Within optB88-vdW, triclinic scandium sesquisulfide (P1̄) is found to have a computed widest DOS gap near the Fermi level EF of 1.234 eV and a computed electronic gap between occupied and empty levels of 1.234 eV. Experimentally, Sc2S3 (Fddd) has a band gap of 2.78 eV.
Within r²SCAN, the (100) surface of SrSnS2 (Pmn21) (4.1 Å film) (remark: doubtful: it includes the strain energy of another functional's geometry) is found to have a γ_surf of 0.43 J/m².
monoclinic NbVB₂ (Pm) was studied in AM05, where its D(E) averaged from about 0.4 eV below to about 0.4 eV above EF equals 0.308 states/eV per atom.
Within BEEF-vdW, the orthorhombic TaWN₂(110) surface (Cmc2₁) (4.1 Å film) is found to have a computed bandgap energy of 0.00 eV.
Within r²SCAN, vanadium at the Hf position in monoclinic CaY₂HfAs₄ (P2/m) (1 in 4) is found to have a D(E) averaged from about 0.4 eV below to about 0.4 eV above EF of 0.204 states/eV per atom, a spin polarization P close to the Fermi level of 27.00 %, a total spin magnetic moment of the cell of 1.782 μ_B and a maximum site-projected spin moment of 2.049 μ_B.
Within HSE06, the (010) surface of Cd3ZnS3Se (Cm) (10.2 Å film) is found to have a computed bandgap energy of 2.70 eV.
Within PBEsol, Gd_Ca in cubic calcium metasilicate perovskite (1 in 8) (remark: doubtful) is found to have a total spin magnetic moment of the cell of 6.654 μ_B and a maximum site-projected spin moment of 6.478 μ_B.
Within HSE06, the rhombohedral Ca₄PdAu₂Ag(112̄0) surface (R3̄m) (10.1 Å film) is found to have a computed bandgap energy of 0.00 eV.
hexagonal Rb₂NaAs (P6₃/mmc) was studied in PBEsol, where its cell volume per atom equals 35.1 A^3/atom.
Within PBEsol, As_Se (site 1 of 2) in monoclinic MgCd₇Se₃Te₅ (Cm) (1 in 6) is found to have a ΔE_sub of 1.90 eV.
Within r2SCAN+rVV10, the monoclinic Pb₃S₂Se(010) surface (P2₁/m) (12.0 Å film) is found to have an electron affinity χ of 3.06 eV.
Within r²SCAN, orthorhombic V₃CrFe₁₀ (Amm2) (remark: doubtful) is found to have a formation energy of -0.02 eV/atom.
Within PBEsol, the cubic calcium hexafluorozirconate(001) surface (8.5 Å film) is found to have a γ_surf of 0.27 J/m².
the tetragonal TaAu₂Cu(110) surface (P4/mmm) (4.1 Å film) was studied in PBEsol, where its D(E) averaged from about 0.2 eV below to about 0.2 eV above EF equals 0.814 states/eV per atom.
Within HSE06, orthorhombic Sr₆SnGeO₂ (Imm2) is found to have a cell volume per atom of 26.8 A^3/atom.
V_Fe (q = 0) (site 1 of 4) in cubic Fe₁₅Pd (Pm3̄m) (32-atom cell) was studied in r2SCAN+rVV10, where its D(E) averaged from about 0.4 eV below to about 0.4 eV above EF equals 0.634 states/eV per atom, its spin polarization P close to the Fermi level equals -60.87 %, its total spin magnetic moment of the cell equals 79.67 μ_B and its maximum site-projected spin moment equals 2.989 μ_B.
tetragonal ThOsSi₃ (I4mm) was studied in PBEsol, where its formation energy equals -0.72 eV/atom.
Within PBE0, As substituting for O (next to 1 V) in ZrV2O7 (Pa-3) (1 in 28) is found to have a computed widest DOS gap near the Fermi level EF of 2.476 eV, a computed electronic gap between occupied and empty levels of 2.476 eV, a total spin magnetic moment of the cell of 1 μ_B and a maximum site-projected spin moment of 0.406 μ_B. As measured, undoped ZrV2O7 (Pa-3) has an optical gap of 2.05 eV (ceramic, 298 K, UV-vis absorption).
Within SOGGA, Ga_P (q = 0) (site 4 of 4) in rhombohedral GaAl₆P₄As₃ (R3m) (42-atom cell, from the pure elements) (remark: doubtful: it includes the strain energy of another functional's geometry) is found to have an energy of formation of 3.37 eV.
Within r2SCAN+D3(BJ), a neutral Sc vacancy (site 2 of 2) in Sc2GaAl2N5 (R3m) (40-atom cell) (remark: doubtful: the moment doesn't fit the electron count, so bands are partly filled on this k-mesh) is found to have a total spin magnetic moment of the cell of 2.218 μ_B and a maximum site-projected spin moment of 0.327 μ_B.
the monoclinic La₆BiSe₅(010) surface (C2/m) (6.5 Å film) was studied in LDA, where its electron work function equals 2.74 eV.
V_Al (q = 0) in trigonal Sc₃InAl₂N₆ (P3̄m1) (48-atom cell) was studied in vdW-DF-cx (remark: doubtful: the moment doesn't fit the electron count, so bands are partly filled on this k-mesh), where its total spin magnetic moment of the cell equals 1.351 μ_B and its maximum site-projected spin moment equals 0.202 μ_B.
A neutral C vacancy (next to 3 Al and 3 Ti) in Al4Ti2C5 (R-3m) (33-atom cell, from the pure elements) was studied in PBEsol, where its energy of formation equals 0.40 eV.
Within PET-MAD-S 1.6 (machine-learned potential), the 4H-germanium(101̄1) surface (4.2 Å film, hydrogen-capped) is found to have an excess energy per unit surface area vs. the bulk and free H₂ molecules of 0.478 J/m².
V_Y (q = 0) in trigonal Mg₃Y₃PtCuAl (P3) (27-atom cell, from the pure elements) was studied in LDA (remark: doubtful: it includes the strain energy of another functional's geometry), where its energy of formation equals 3.14 eV.
tetragonal HfNbMn₂ (P4/mmm) was studied in MVS, where its computed bandgap energy equals 0.00 eV.
Within r²SCAN, tetragonal hafnium monosulfide (I4₁md) is found to have a formation energy of -1.68 eV/atom.
P_Se (site 2 of 6) in monoclinic Mg₃CdZn₂Se₆ (Cm) (1 in 18) was studied in PBEsol, where its total spin magnetic moment of the cell equals 0.999 μ_B and its maximum site-projected spin moment equals 0.293 μ_B.
Within HSE06, v_Se (q = 0) (site 1 of 3) in monoclinic Ge₄SSe₃ (P2₁/m) (32-atom cell, from the pure elements) (remark: doubtful: it includes the strain energy of another functional's geometry) is found to have an energy of formation of 2.37 eV.
Within v2-sregTM, monoclinic Au₅Zn₂ (C2/c) is found to have a D(E) averaged from about 0.4 eV below to about 0.4 eV above EF of 0.259 states/eV per atom.
Within PBEsol+DMFT, monoclinic LiFeSi₂O₆ (C2/c) (remark: not the ground state) is found to have a largest local d moment surviving at long times in the paramagnet of 4.728 μ_B and a largest instantaneous d-electron local moment of 4.753 μ_B.
Within HSE06, the (100) surface of Cs2UO4 (I4/mmm) (10.9 Å film) is found to have an ionization potential (IP) of 4.18 eV.